HSE06 hybrid DFT run on MgY4Ga3 (space group P4/mmm), Zn substituting for Mg, 1 in 4 finished: density of states N(E) averaged over approximately E_F ± 0.4 eV = 0.414 states/eV per atom